cubic BaS (100) covered by cubic YZn (100); r2SCAN+rVV10; minimum distance across the interface d_min 2.34 Å; interface dipole 1.88 eV
P-3m1 SiTe2(01-11) on Fm-3m Li2Se(111), fit 2; r2SCAN+rVV10; minimum distance across the interface d_min 2.86 Å; interface dipole 0.0967 eV
a-PTaO5/4H-SiC heterojunction; r2SCAN with hybrid band edges (remark: a learned potential made the glass; this method failed a lab check: barrier for electrons); CBO (PTaO5 minus 4H-SiC) 1.47 eV
cubic BaTe (100) on cubic Lu2O3 (100), fit 2; r2SCAN+rVV10 with HSE06 band edges; ΔE_v (BaTe relative to Lu2O3) 1.79 eV; ΔE_c (BaTe relative to Lu2O3) -1.88 eV
Ba (110) on a CaF2 (111) substrate; r2SCAN+rVV10; vertical distance across the interface 2.70 Å
amorphous La0.9Y0.1O1.5 on 4H-SiC; r²SCAN (remark: a learned potential made the glass); dielectric layer mass density 5.86 g/cc; insulator ε_∞ 4.10
Al0.0625Ga0.9375As0.5625Sb0.4375/GaAs0.5Sb0.5 on InP(001); HSE06+SOC; ΔE_c (GaAs0.5Sb0.5 relative to Al0.0625Ga0.9375As0.5625Sb0.4375) 0.0154 eV; ΔE_v (Al0.0625Ga0.9375As0.5625Sb0.4375 relative to GaAs0.5Sb0.5) -0.0384 eV; computed band gap E_g of Al0.0625Ga0.9375As0.5625Sb0.4375 0.764 eV; computed band gap E_g of GaAs0.5Sb0.5 0.741 eV
I-42d CuGaS2(110) on Fm-3m LiCl(100); r2SCAN+rVV10; interfacial work of separation 0.315 J/m²; minimum distance across the interface d_min 2.39 Å; interface dipole 0.879 eV